| Compound | Case | Theory | Remark | ⁷¹Ga QCC (C_Q) [MHz] |
|---|---|---|---|---|
| InGaZnO<sub>4</sub> (amorphous, low density, 4.75 g/cm³) | Ga atom (bonded to 4 O; 3.48 Å from the defect) at interstitial H (charge +1; as a hydroxyl; nearest metals Zn at 2.4 Å, Ga at 2.5 Å, Zn at 2.7 Å, Zn at 3.3 Å and Zn at 3.3 Å) | LAK on r2SCAN geometries | such values missed their lab check; a learned potential made the glass; includes a lasting rearrangement of the glass | -22.9 |